Task: estimate the hybrid DFT (HSE06) result for SnSi4C5 in #82.
Answer: calculated width of the largest electronic gap close to E_F 2.489 eV and calculated occupied-unoccupied gap 2.489 eV